First-principles data

Q: What does rev-vdW-DF2 give for ordered GeS0.25Se0.25Te0.5 in #1?
A: The energy per atom referenced to the Pm-ordered phase with 33% unlike pairs is 2.171 meV atom⁻¹.

Task: estimate the vdW-DF-cx result for ordered Cd0.625Hg0.375Te in #6 (Pm order with 54% unlike pairs) (remark: doubtful: it includes the strain energy of another functional's geometry).
Answer: energy per atom referenced to the Pm-ordered phase with 33% unlike pairs 1.016 meV atom⁻¹

Task: estimate the optB88-vdW result for ordered Sc0.625Al0.375N in #10 (Pm order with 46% unlike pairs) (remark: doubtful: it includes the strain energy of another functional's geometry).
Answer: energy per atom referenced to the Pm-ordered phase with 33% unlike pairs 5.339 meV atom⁻¹

Q: What does DFT-PBE give for ordered Ga0.25Al0.75N in #6 (Pm order with 42% unlike pairs) (remark: doubtful: it includes the strain energy of another functional's geometry)?
A: The energy per atom referenced to the Pm-ordered phase with 33% unlike pairs is 0.146 meV atom⁻¹.